DFT results

1. Ba2Mg17 [R-3m]: r²SCAN (remark: without LO-TO splitting) top zone-centre optical mode 284 cm-1
2. Y6IrO12 [R-3]: r²SCAN (remark: without LO-TO splitting) top zone-centre optical mode 712 cm-1
3. ScTi2VO6 [P1]: r2SCAN+U (remark: without LO-TO splitting) top zone-centre optical mode 653 cm-1
4. KLuO2 [R-3m]: r²SCAN (remark: without LO-TO splitting) top zone-centre optical mode 503 cm-1